Calculated properties

formula, space group, system, observed, method, remark, calculated smallest direct gap [eV]
W3MoS2Se6, P3m1, under biaxial strain of +0.8% in the (0001) plane, -, DFT-LDA, -, 0.718
ZrMoS4, -, "2D form, biaxially strained in plane by +3.6%", -, optB88-vdW, doubtful: the gap is so narrow that the bands may be crossed or inverted, 0.230
B2AlN3, P3m1, -, -, DFT-LDA, -, 4.082
zinc-blende ZnTe, -, "+3% [110] uniaxial strain, lateral dimensions fixed", "unstrained ZnTe (zinc blende, F-43m): band gap 2.25 eV", PBE0@PBE, -, 2.423